First-principles data

Compound  Case  Functional  Remark  Result
α-cristobalite SiO2(101) with 4.9 single silanols per nm²  reaction O-Si(nPr)(OMe)2* + H → O-Si(OMe)2* + C3H8 (ligand's removal by a hydrogen atom; following O-H* + Si(nPr)(OMe)3 → O-Si(nPr)(OMe)2* + MeOH; the grafted Si is bonded to one O of the surface), 1.63 nm² cell  ωB97M-V//r2SCAN+rVV10  not checked against measurements  energy barrier measured from the adsorbed state 1.46 eV; transition state energy with respect to the isolated reactants 1.50 eV; activation energy of the reverse reaction starting from the adsorbed products 1.99 eV; maximum uphill energy along the full pathway through desorption, from any state to any later one 1.50 eV
Si(111), with one H on each top Si atom  etch step (*Si)SiH2Cl + HF(g) + H2O(g) → *SiH + H2O(g) + SiH2ClF(g) (HF breaking the last Si-Si back bond, with H2O as the proton's relay), 1.15 nm² cell  r2SCAN+rVV10  this method missed its lab check on barriers  activation energy Ea with respect to the adsorbed reactant state 1.04 eV; barrier height relative to the separated reactants 0.31 eV; reverse barrier height measured from the adsorbed product state 1.82 eV; largest forward energy span between any two states of the reaction profile, including desorption 1.04 eV